Simulation summary

* tetragonal SiSe<sub>2</sub> [I-42d]: PBEsol+D3(BJ) (remark: doubtful: it includes the strain energy of another functional's geometry) relative energy E<sub>rel</sub> (reference: Ibam structure) -36.56 meV/atom
* CdI2-type SiS2 [P-3m1]: PBE (remark: doubtful: it includes the strain energy of another functional's geometry) relative energy E<sub>rel</sub> (reference: Ibam structure) 113.4 meV/atom